Computed values

[LAK on r²SCAN geometries] a-In–Ga–Zn–O with cation ratio In:Ga:Zn = 3:1:1, In atom (neighbours O at 2.14, 2.16, 2.20, 2.21, 2.26 and 2.27 Å; nearest metal In at 3.04 Å; 3.78 Å from the defect) at an O vacancy holding one H (charge 0; as H on metal; the missing O was bonded to 3 In; nearest metals In at 2.0 Å, In at 2.1 Å, In at 2.1 Å, Ga at 3.5 Å and In at 3.8 Å) (remark: a learned potential made the glass; it may ionize in a larger cell; this form is never the stable one in HSE06): integrated s spin density within the atom's PAW sphere = 0.003 electrons, p-electron spin moment of the atom within its PAW sphere = 0.001 electrons, on-site d spin population (PAW sphere) = 0.001 electrons
[HSE06 on r²SCAN geometries] low-density a-InGaZnO4 (ρ = 4.75 g/cm³), H atom (neighbours Zn at 1.75 Å (which has 3 O), In at 1.98 Å (4 O), In at 2.02 Å (4 O); nearest O at 2.55 and 2.61 Å) at an O vacancy holding one H (charge 0; as H on metal; the missing O was bonded to 3 In; nearest metals In at 1.8 Å, In at 2.0 Å, In at 2.2 Å, Zn at 3.1 Å and Zn at 3.3 Å) (remark: a learned potential made the glass; it may ionize in a larger cell; this form is never the stable one in HSE06): integrated s spin density within the atom's PAW sphere = 0.038 electrons
[DFT (r2SCAN)] amorphous In-Zn oxide (In:Zn = 1:3), Zn atom (neighbours O at 1.97, 2.02, 2.03 and 2.03 Å; nearest metal Zn at 2.69 Å; 2.05 Å from the defect) at an O vacancy holding one H (charge 0; as H on metal; the missing O was bonded to 4 Zn; nearest metals Zn at 1.9 Å, Zn at 2.1 Å, Zn at 2.1 Å, Zn at 2.7 Å and Zn at 3.3 Å) (remark: a learned potential made the glass; the structure isn't a minimum in HSE06; it may ionize in a larger cell; this form is never the stable one in HSE06): integrated s spin density within the atom's PAW sphere = 0.004 electrons, p-electron spin moment of the atom within its PAW sphere = 0.002 electrons, on-site d spin population (PAW sphere) = 0.001 electrons
[LAK on r²SCAN geometries] a-In–Ga–Zn–O with cation ratio In:Ga:Zn = 2:1:2, In atom (neighbours O at 2.07, 2.10, 2.12 and 2.20 Å; nearest metal In at 3.13 Å; 2.05 Å from the defect) with the most spin in its sphere at an O vacancy with one H 3.6 Å away (charge 0; as H on metal; the missing O was bonded to 1 In, 1 Ga and 1 Zn; the metals nearest to the vacant site are In at 1.9 Å, In at 2.0 Å, In at 2.1 Å, In at 3.3 Å and In at 3.8 Å) (remark: a learned potential made the glass; this form is never the stable one in HSE06): integrated s spin density within the atom's PAW sphere = 0.064 electrons, p-electron spin moment of the atom within its PAW sphere = 0.044 electrons, on-site d spin population (PAW sphere) = 0.007 electrons
[DFT (r2SCAN)] a-In–Ga–Zn–O with cation ratio In:Ga:Zn = 5:1:3, In atom (neighbours O at 2.07, 2.08, 2.20 and 2.23 Å; nearest metal Zn at 3.19 Å; 2.08 Å from the defect) with the most spin in its sphere at an O vacancy holding one H (charge 0; as H on metal; the missing O was bonded to 2 In and 2 Zn; nearest metals Zn at 2.0 Å, In at 2.1 Å, In at 2.1 Å, Zn at 3.2 Å and Zn at 3.5 Å) (remark: a learned potential made the glass; it may ionize in a larger cell; this form is never the stable one in HSE06): integrated s spin density within the atom's PAW sphere = 0.106 electrons, p-electron spin moment of the atom within its PAW sphere = 0.073 electrons, on-site d spin population (PAW sphere) = 0.002 electrons
[LAK on r²SCAN geometries] amorphous Ga-Zn oxide (Ga:Zn = 1:1), O atom (neighbours Ga at 1.88 Å (which has 4 O), Ga at 1.92 Å (3 O), Ga at 2.04 Å (5 O); 3.17 Å from the defect) at an O vacancy holding one H (charge 0; as H on metal; the missing O was bonded to 1 Ga and 2 Zn; nearest metals Zn at 1.6 Å, Ga at 1.9 Å, Zn at 1.9 Å, Ga at 3.3 Å and Ga at 3.4 Å) (remark: a learned potential made the glass; this form is never the stable one in HSE06): integrated s spin density within the atom's PAW sphere = 0.005 electrons, p-electron spin moment of the atom within its PAW sphere = 0.051 electrons
[HSE06 on r²SCAN geometries] a-In–Ga–Zn–O with cation ratio In:Ga:Zn = 1:1:2, Ga atom (neighbours O at 1.82, 1.83 and 1.84 Å; nearest metal Zn at 2.82 Å; 1.81 Å from the defect) with the most spin in its sphere at an O vacancy with one H 3.4 Å away (charge 0; as H on metal; the missing O was bonded to 1 Ga and 3 Zn; the metals nearest to the vacant site are Zn at 1.8 Å, Ga at 1.8 Å, Zn at 2.9 Å, Zn at 3.4 Å and Zn at 3.4 Å) (remark: a learned potential made the glass; this form is never the stable one in HSE06): integrated s spin density within the atom's PAW sphere = 0.054 electrons, p-electron spin moment of the atom within its PAW sphere = 0.087 electrons, on-site d spin population (PAW sphere) = 0.016 electrons
[HSE06 on r²SCAN geometries] a-In–Ga–Zn–O with cation ratio In:Ga:Zn = 1:4:1, O atom (neighbours Ga at 1.86 Å (which has 3 O), Zn at 2.00 Å (4 O), Zn at 2.05 Å (5 O), In at 2.13 Å (5 O); 3.58 Å from the defect) at an O vacancy holding one H (charge 0; as H on metal; the missing O was bonded to 1 In and 2 Ga; nearest metals Ga at 1.7 Å, Ga at 1.9 Å, In at 2.4 Å, Ga at 3.4 Å and Zn at 3.5 Å) (remark: a learned potential made the glass; it may ionize in a larger cell; this form is never the stable one in HSE06): integrated s spin density within the atom's PAW sphere = 0.008 electrons, p-electron spin moment of the atom within its PAW sphere = 0.042 electrons
[HSE06 on r²SCAN geometries] a-GaZnO (Ga:Zn = 2:1), O atom (neighbours Ga at 1.87 Å (which has 4 O), Ga at 1.91 Å (4 O), Zn at 1.94 Å (4 O); 2.72 Å from the defect) at an O vacancy holding one H (charge 0; as H on metal; the missing O was bonded to 2 Ga and 1 Zn; nearest metals Ga at 1.6 Å, Zn at 1.8 Å, Ga at 3.0 Å, Zn at 3.3 Å and Ga at 3.4 Å) (remark: a learned potential made the glass; this form is never the stable one in HSE06): integrated s spin density within the atom's PAW sphere = 0.013 electrons, p-electron spin moment of the atom within its PAW sphere = 0.068 electrons
[DFT (r2SCAN)] amorphous In-Ga-Zn oxide (In:Ga:Zn = 2:1:1), In atom (neighbours O at 2.06 and 2.10 Å; H at 2.04 Å; nearest metal Zn at 3.03 Å; 2.04 Å from the defect) with the most spin in its sphere at an O vacancy holding one H (charge 0; as H on metal; the missing O was bonded to 1 In, 1 Ga and 1 Zn; nearest metals Ga at 1.7 Å, Zn at 1.9 Å, In at 2.5 Å, In at 3.7 Å and In at 3.9 Å) (remark: a learned potential made the glass; it may ionize in a larger cell; this form is never the stable one in HSE06): integrated s spin density within the atom's PAW sphere = 0.223 electrons, p-electron spin moment of the atom within its PAW sphere = 0.087 electrons, on-site d spin population (PAW sphere) = -0.005 electrons
[LAK on r²SCAN geometries] a-InGaO (In:Ga = 1:5), H atom (neighbours Ga at 1.54 Å (which has 3 O), Ga at 2.02 Å (5 O); nearest O at 2.32 and 2.46 Å) at an O vacancy holding one H (charge 0; as H on metal; the missing O was bonded to 3 Ga; nearest metals Ga at 1.9 Å, Ga at 1.9 Å, Ga at 2.5 Å, Ga at 3.3 Å and Ga at 3.5 Å) (remark: a learned potential made the glass; this form is never the stable one in HSE06): integrated s spin density within the atom's PAW sphere = 0.001 electrons
[LAK on r²SCAN geometries] a-In–Ga–Zn–O with cation ratio In:Ga:Zn = 2:3:1, In atom (neighbours O at 2.09, 2.16 and 2.17 Å; nearest metal Zn at 3.15 Å; 2.15 Å from the defect) with the most spin in its sphere at an O vacancy with one H 3.0 Å away (charge 0; as H on metal; the missing O was bonded to 2 Ga and 1 Zn; the metals nearest to the vacant site are Zn at 2.1 Å, In at 2.1 Å, In at 2.5 Å, Ga at 3.2 Å and Ga at 3.6 Å) (remark: a learned potential made the glass; this form is never the stable one in HSE06): integrated s spin density within the atom's PAW sphere = 0.195 electrons, p-electron spin moment of the atom within its PAW sphere = 0.089 electrons, on-site d spin population (PAW sphere) = -0.008 electrons